crystal	space group	system	theory	r_min(Mo–N), charge state q = +3 [Å]	magnitude of the Mo displacement from its lattice site for defect charge +3 [Å]	r_min(Mo–N), charge state q = +2 [Å]	magnitude of the Mo displacement from its lattice site for defect charge +2 [Å]	r_min(Mo–N), charge state q = +1 [Å]	magnitude of the Mo displacement from its lattice site for defect charge +1 [Å]
ordered Ga0.125Al0.875N	Cm, monoclinic	substitutional Mo on the Al site, an ordered alloy, on the 4b site with 4 N neighbours at a mean 1.89 Å	DD-RSH-CAM	1.84	0.03	1.90	0.07	1.95	0.11